| Crystal | Case | Theory | Remark | E(+2/+1) − EV, with EV of amorphous HfO2 [eV] |
|---|---|---|---|---|
| an O vacancy with 2 La in place of 2 Hf beside it near the interface of amorphous HfO2 on amorphous SiO2 | 2.7 Å into the amorphous HfO2 from interface 1 | HISS | one site in one model; a metastable level in HSE06; includes a wider rearrangement of the stack; involves a charge at which the stack's own anions bond to each other; the same calculation in HSE06 missed its lab check | 2.30 |